First-principles data

Within Boltzmann equation in r²SCAN, with La's mass set to 30, La2SiP (Cmcm) (temperature: 600, mass of: La, mass: 30.0) is found to have a mean width of the phonons, as a share of their frequency, at 600 K by the Boltzmann equation in r2SCAN, with one element's mass changed of 1.61 %, a share of the lattice thermal conductivity that is tunnelling between modes at 600 K by the Boltzmann equation in r2SCAN, with one element's mass changed of 3.98 %, a share of the heat-carrying phonons' scattering that is by four-phonon collisions at 600 K by the Boltzmann equation in r2SCAN, with one element's mass changed of 20.3 % and a free path beyond which half of the heat is carried at 600 K by the Boltzmann equation in r2SCAN, with one element's mass changed of 17.5 nm.